DFT results

1. CsRb₂BiF₆ (#146): PBEsol Hill-averaged shear modulus G_H 8.16 GPa, modulus of elasticity (Hill average) 21.89 GPa, C11 43.32 GPa, C12 26.46 GPa, C13 16.85 GPa
2. Mg₃ZrIr₄ (#229): PET-OMat-S (machine-learned potential) Hill-averaged shear modulus G_H 78.86 GPa, modulus of elasticity (Hill average) 203.2 GPa, C11 241.6 GPa, C12 119.5 GPa, C44 93.64 GPa, Poisson's ratio (Hill) 0.289
3. RbKPdBr4 (Pmmm): PET-OMAD-S+D3(BJ) (machine-learned potential) Hill-averaged shear modulus G_H 8.88 GPa, modulus of elasticity (Hill average) 22.23 GPa, Poisson's ratio (Hill) 0.251, longitudinal acoustic velocity (polycrystalline average) 2.553 km s⁻¹, transverse sound velocity v_t of the polycrystalline aggregate 1.471 km s⁻¹, Debye temperature (elastic) 153.5 K
4. Ag₂TiCl₆ (#148): PBEsol Hill-averaged shear modulus G_H 6.98 GPa, modulus of elasticity (Hill average) 18.52 GPa, C11 24.28 GPa, C12 13.86 GPa, C13 11.75 GPa
5. In6GaSbAs6 (R3m): PET-OMAD-S (machine-learned potential) Hill-averaged shear modulus G_H 26.14 GPa, modulus of elasticity (Hill average) 67.38 GPa, C11 93.85 GPa, C12 35.29 GPa, C13 29.77 GPa, C33 100.8 GPa
6. La2NiInC (P4/mmm): PET-OMat-S (machine-learned potential) Hill-averaged shear modulus G_H 21.61 GPa, modulus of elasticity (Hill average) 59.23 GPa, C11 123.3 GPa, C12 36.19 GPa, C13 48.01 GPa, C33 196.7 GPa
7. ordered Ga₀.₅Al₁.₅PBi (#160): SevenNet-0 (machine-learned potential) Hill-averaged shear modulus G_H 17.41 GPa, modulus of elasticity (Hill average) 46.26 GPa, C11 66.95 GPa, C12 29.59 GPa, C13 34.06 GPa, C33 78.04 GPa
8. YIrRh₂C (#123): PBEsol Hill-averaged shear modulus G_H 86.38 GPa, modulus of elasticity (Hill average) 230.5 GPa, C11 321.6 GPa, C12 182.0 GPa, C13 164.5 GPa, C33 428.7 GPa